Computed values

| Compound | Symmetry | Case | Method | Remark | me* [mₑ] | measured |
|---|---|---|---|---|---|---|
| C₈H₈ClNO₆ | P-1 | at 2 GPa | HSE06+D3 | - | 2.23 | - |
| CsKP₂Zn₂ | P-3m1 | - | DFT (PBEsol) | - | 0.40 | - |
| C₆H₁₈SSi₂ | C2/c | at 6 GPa | r2SCAN+D3(BJ) | - | 0.63 | - |
| cubic strontium tin oxide | Pm-3m | -1.5% biaxial strain in the (111) plane | HSE03 | - | 0.24 | - |
| GeHfN₂O | Cc | -1% biaxial strain in the (001) plane | mBJ | doubtful | 2.04 | - |
| CdO₂Pb₄S₁₂Sr₄Zn | P-4 | - | HSE06 hybrid DFT | - | 0.23 | - |
| AgVF6 | R-3 | - | DFT (PBEsol) | doubtful | 2.87 | - |
| Hf2RuPdAs2 | I-42d | - | HLE16 | - | 0.16 | - |
| Cd3AsCl3 | Pm | - | r2SCAN meta-GGA | - | 0.21 | - |
| CGa4Cl6O | R3m | - | optB86b-vdW | - | 1.26 | - |
| C10H3Br2Cl2IN2 | P1 | - | HISS | doubtful | 4.09 | - |
| NbO₁₀PTa₂ | Cm | on the lattice of Ta2NbVO10 | DFT (PBEsol) | doubtful | 1.29 | - |
| Zn3SSeTe | Imm2 | - | vdW-DF | - | 0.12 | - |
| diphosphorus trisulfide | P2₁/c | on the lattice of As2S3 | DFT-LDA | - | 0.51 | - |
| wurtz-stannite AgCd₂GaS₄ | - | -3.6% uniaxial strain along [001], other dimensions held | PBEsol+D3(BJ) | - | 0.14 | - |
| Sr2CaB6O12 | R-3 | - | DFT (PBEsol) | - | 0.54 | - |
| α-mercury(II) sulfide | - | at 1.5 GPa | optPBE-vdW | - | 0.72 | HgS (sphalerite, F-43m) at ambient pressure: electron mass 0.045 m_e |
| Au₂BiCs₄P | Amm2 | - | HSE06 hybrid DFT | - | 0.27 | - |
| rhombohedral tetraaluminium tricarbide | - | - | r2SCAN meta-GGA | - | 0.35 | - |
| C2F6Hg2O6S2 | P-1 | - | rMGGAC | doubtful | 5.19 | - |
| AgAuLa₂O₄ | P-1 | -1% uniaxial strain along [010] | SCAN | - | 0.61 | - |
| Al₃As₂In₃P₄ | P3m1 | +3% biaxial strain in the (0001) plane, other dimensions held | DFT (PBEsol) | - | 0.07 | - |
| HfO₃ | Cmcm | +1% biaxial strain in the (010) plane, other dimensions held | rev-vdW-DF2 | - | 1.04 | - |
| Cs₂F₆LiN | Fm-3m | at 9 GPa | DFT (PBEsol) | - | 1.80 | - |